Computed values

B3LYP-D4/C-PCM with no outer waters run on [Fe(CH₃N₅)(OH)(H₂O)₄]2+ in water, octahedral, sextet, ligand bound by 1 ring N, protonated at ring N; ligand, in any protonation state: 5-aminotetrazolate finished: Fe–N_ring bond distance = 2.098 Å, d(Fe–OH) = 1.839 Å, shortest bond distance between iron and an aqua ligand = 2.099 Å, length of the longest iron–water bond = 2.152 Å